{"formula": "ZnO/CdₓZn₁₋ₓO (x = 0.25) heterojunction (substrate: ZnO(0001))", "xc": "HSE06 with spin–orbit coupling", "remark": "this method failed a lab check: barrier for holes", "ΔEv (ZnO relative to Cd₀.₂₅Zn₀.₇₅O) [eV]": -0.0613}
{"formula": "β-AlₓIn₁₋ₓGaO₃ (x = 0.75)/β-(AlₓGa₁₋ₓ)₂O₃ (x = 0.75) heterojunction (substrate: β-Al₀.₅Ga₁.₅O₃(010))", "xc": "a dielectric-dependent hybrid with spin–orbit coupling", "remark": "this method failed a lab check: barrier for holes", "ΔEv (β-Al₀.₇₅In₀.₂₅GaO₃ relative to β-Al₁.₅Ga₀.₅O₃) [eV]": 0.185}
{"formula": "Si0.40625Ge0.59375/Si0.5Ge0.375Sn0.125 on Si0.40625Ge0.59375(110)", "xc": "HSE06 with spin–orbit coupling", "ΔEv (Si₀.₄₀₆₂₅Ge₀.₅₉₃₇₅ relative to Si₀.₅Ge₀.₃₇₅Sn₀.₁₂₅) [eV]": -0.176, "calculated band gap Eg of Si₀.₄₀₆₂₅Ge₀.₅₉₃₇₅ [eV]": 0.967}
{"formula": "NaTaₓSb₁₋ₓO₃ (x = 0.5)/PbTiO₃ heterojunction (substrate: CaTiO₃(001))", "xc": "a dielectric-dependent hybrid with spin–orbit coupling", "ΔEv (NaTa₀.₅Sb₀.₅O₃ relative to PbTiO₃) [eV]": -2.17, "calculated band gap Eg of NaTa₀.₅Sb₀.₅O₃ [eV]": 5.56, "calculated band gap Eg of PbTiO₃ [eV]": 2.16}
{"formula": "β-Al₀.₂₅In₀.₅Ga₁.₂₅O₃/β-Al₀.₅In₀.₂₅Ga₁.₂₅O₃ heterojunction (substrate: β-Ga₂O₃(010))", "xc": "a dielectric-dependent hybrid with spin–orbit coupling", "remark": "this method failed a lab check: barrier for holes", "ΔEv (β-Al₀.₂₅In₀.₅Ga₁.₂₅O₃ relative to β-Al₀.₅In₀.₂₅Ga₁.₂₅O₃) [eV]": 0.0551}
{"formula": "InₓGa₁₋ₓAs (x = 0.875)/Al₀.₅Ga₀.₅As₀.₅Sb₀.₅ heterojunction (substrate: In₀.₃₇₅Al₀.₆₂₅As(001))", "xc": "HSE06 with spin–orbit coupling", "ΔEv (In₀.₈₇₅Ga₀.₁₂₅As relative to Al₀.₅Ga₀.₅As₀.₅Sb₀.₅) [eV]": -0.0767, "calculated band gap Eg of In₀.₈₇₅Ga₀.₁₂₅As [eV]": 0.376}
{"formula": "AlAs₁₋ₓPₓ (x = 0.25)/MgS heterojunction (substrate: GaAs(110))", "xc": "HSE06 with spin–orbit coupling", "ΔEv (AlAs₀.₇₅P₀.₂₅ relative to MgS) [eV]": 2.25, "calculated band gap Eg of AlAs₀.₇₅P₀.₂₅ [eV]": 1.98, "calculated band gap Eg of MgS [eV]": 4.53}
{"formula": "AgNbO₃/LaGaO₃ heterojunction (substrate: AgNbO₃(001))", "xc": "a dielectric-dependent hybrid with spin–orbit coupling", "ΔEv (AgNbO₃ relative to LaGaO₃) [eV]": 0.867, "calculated band gap Eg of AgNbO₃ [eV]": 2.26, "calculated band gap Eg of LaGaO₃ [eV]": 5.69}
{"formula": "In₀.₃₁₂₅Ga₀.₆₈₇₅As₀.₃₁₂₅Sb₀.₆₈₇₅/InₓAl₁₋ₓAs (x = 0.25) heterojunction (substrate: InP(001))", "xc": "HSE06 with spin–orbit coupling", "ΔEv (In₀.₃₁₂₅Ga₀.₆₈₇₅As₀.₃₁₂₅Sb₀.₆₈₇₅ relative to In₀.₂₅Al₀.₇₅As) [eV]": 1.05, "calculated band gap Eg of In₀.₂₅Al₀.₇₅As [eV]": 1.75}
{"formula": "β-Al₀.₂₅In₀.₅Ga₁.₂₅O₃/β-(AlₓGa₁₋ₓ)₂O₃ (x = 0.625) heterojunction (substrate: β-Ga₂O₃(010))", "xc": "a dielectric-dependent hybrid with spin–orbit coupling", "remark": "this method failed a lab check: barrier for holes", "ΔEv (β-Al₀.₂₅In₀.₅Ga₁.₂₅O₃ relative to β-Al₁.₂₅Ga₀.₇₅O₃) [eV]": 0.212}
{"formula": "ZnS₁₋ₓTeₓ (x = 0.8125)/GaSb heterojunction (substrate: InAs₀.₄₃₇₅P₀.₅₆₂₅(110))", "xc": "HSE06 with spin–orbit coupling", "ΔEv (ZnS₀.₁₈₇₅Te₀.₈₁₂₅ relative to GaSb) [eV]": -1.06, "calculated band gap Eg of ZnS₀.₁₈₇₅Te₀.₈₁₂₅ [eV]": 1.85, "calculated band gap Eg of GaSb [eV]": 0.574}
{"formula": "PbTiO3/CaHfO3 on LaAl0.25Sc0.75O3(001)", "xc": "a dielectric-dependent hybrid with spin–orbit coupling", "ΔEv (PbTiO₃ relative to CaHfO₃) [eV]": 1.48, "calculated band gap Eg of PbTiO₃ [eV]": 2.37, "calculated band gap Eg of CaHfO₃ [eV]": 6.70}